[HSE06 + transition-state theory with r2SCAN prefactors] a-In-Ga-Zn-O (In:Ga:Zn = 2:1:3) containing an H_i defect, model 7 (162 atoms/cell) (remark: a learned potential made the glass; the activation energy is too high, to judge by measurements): log10 of the pre-exponential factor of the diffusion coefficient in cm²/s, q = +1, from 100 to 400 °C = -1.8
[r2SCAN + transition-state theory] a-In-Ga-Zn-O (In:Ga:Zn = 2:1:1) containing an H_i defect, model 8 (171 atoms/cell) (remark: a learned potential made the glass; the activation energy is too high, to judge by measurements): log10 of the pre-exponential factor of the diffusion coefficient in cm²/s, q = +1, from 100 to 400 °C = -2.0
[r2SCAN + transition-state theory] oxygen vacancy in amorphous Ga2O3, model 5 (180 atoms/cell) (remark: a learned potential made the glass; not checked against measurements): log10 of the pre-exponential factor of the diffusion coefficient in cm²/s, q = +2, from 100 to 400 °C = 0.4
[HISS + transition-state theory with r2SCAN prefactors] oxygen vacancy in amorphous In–Ga–Zn–O (In:Ga:Zn = 1:1:2), model 2 (162 atoms/cell) (remark: a learned potential made the glass; not checked against measurements): log10 of the pre-exponential factor of the diffusion coefficient in cm²/s, q = +2, from 100 to 400 °C = -1.7
[HSE06 (relaxed in HSE06) + transition-state theory with r2SCAN prefactors] an O vacancy in amorphous InGaZnO4 (cooled at 270 K/ps), 168-atom sample no. 1 (remark: a learned potential made the glass; not checked against measurements; corrected for the glass's own relaxation): log10 of the pre-exponential factor of the diffusion coefficient in cm²/s, q = +2, from 100 to 400 °C = -0.2
[HSE06 (relaxed in HSE06) + transition-state theory with r2SCAN prefactors] an O vacancy in amorphous In-Ga-Zn oxide (In:Ga:Zn = 1:2:1), 171-atom sample no. 3 (remark: a learned potential made the glass; not checked against measurements; corrected for the glass's own relaxation): log10 of the pre-exponential factor of the diffusion coefficient in cm²/s, q = +2, from 100 to 400 °C = -2.5
[HSE06 (relaxed in HSE06) + transition-state theory with r2SCAN prefactors] a-In-Ga-Zn-O (In:Ga:Zn = 3:1:1) containing an H_i defect, model 7 (168 atoms/cell) (remark: a learned potential made the glass; the activation energy is too high, to judge by measurements): log10 of the pre-exponential factor of the diffusion coefficient in cm²/s, q = +1, from 100 to 400 °C = -1.1
[HISS + transition-state theory with r2SCAN prefactors] interstitial H in amorphous Ga-Zn oxide (Ga:Zn = 1:5), 150-atom sample no. 4 (remark: a learned potential made the glass; the activation energy is too high, to judge by measurements): log10 of the pre-exponential factor of the diffusion coefficient in cm²/s, q = +1, from 100 to 400 °C = -1.7